Within HSE06, neutral v_{N} (site 3 of 5) in Ga6N5As (space group Cm, No. 8) (24-atom cell) is found to have a density of electronic states g(E) within roughly 0.4 eV on either side of the Fermi level of 0.121 states/eV per atom.

Bi_{Se} (next to 1 Ta and 2 W) in WNbTa2Se8 (space group Pmm2, No. 25) (1 in 16) was studied in rev-vdW-DF2, where its density of electronic states g(E) within roughly 0.4 eV on either side of the Fermi level equals 0.588 states/eV per atom.

Al_{Si} (next to 6 Co, 1 Mo and 6 Si) in Co3MoSi4 (space group R3, No. 146) (1 in 16) was studied in r2SCAN-L, where its density of electronic states g(E) within roughly 0.4 eV on either side of the Fermi level equals 0.753 states/eV per atom.

Neutral H_{i} in Pt4CaGe2 (space group P42/mnm, No. 136) (28-atom cell) was studied in rev-vdW-DF2, where its density of electronic states g(E) within roughly 0.4 eV on either side of the Fermi level equals 0.406 states/eV per atom.

Neutral P_{Ru} in Ru2YbP2 (space group I4/mmm, No. 139) (25-atom cell) was studied in HSE12, where its density of electronic states g(E) within roughly 0.4 eV on either side of the Fermi level equals 0.260 states/eV per atom.

Within OFR2, Cd substituting for Al in CaMgAl4 (space group F-43m) (6.25% Cd) is found to have a density of electronic states g(E) within roughly 0.4 eV on either side of the Fermi level of 0.507 states/eV per atom.

Within r2SCAN, Ag_{In} (site 1 of 2) in In5Ti2 (space group P4/mbm, No. 127) (1 in 20) is found to have a density of electronic states g(E) within roughly 0.4 eV on either side of the Fermi level of 0.677 states/eV per atom.

Within HSE06, Ni_{Co} (next to 2 B) in Ga2Co21B6 (space group Fm-3m, No. 225) (1 in 21) (remark: doubtful: the cells may be in different spin or electronic states, so their differences needn't come from the stated change) is found to have a density of electronic states g(E) within roughly 0.4 eV on either side of the Fermi level of 0.211 states/eV per atom, an electron spin polarization in an energy window around EF of -19.95 %, a total spin magnetic moment of the cell of 34.12 μ_B and a highest spin moment of any atom of 2.185 μ_B.

Within BLYP, Pb_{Ir} in A15 IrMo3 (25% Pb) is found to have a density of electronic states g(E) within roughly 0.4 eV on either side of the Fermi level of 1.017 states/eV per atom.

Neutral Al_{Mg} in AlZr2Mg (space group P4/mmm, No. 123) (36-atom cell) was studied in PBEsol, where its density of electronic states g(E) within roughly 0.4 eV on either side of the Fermi level equals 0.744 states/eV per atom.

Se_{O} (site 2 of 2) in Nb2SrKO6 (space group Cmmm, No. 65) (1 in 18) was studied in HSE06, where its density of electronic states g(E) within roughly 0.4 eV on either side of the Fermi level equals 0.168 states/eV per atom.

Within r2SCAN+D3(BJ)-ATM, neutral v_{Mo} (next to 2 Mo, 4 Nb and 2 Ta) in Mo5Nb2Ta (space group I4/mmm, No. 139) (32-atom cell) is found to have a density of electronic states g(E) within roughly 0.4 eV on either side of the Fermi level of 0.656 states/eV per atom.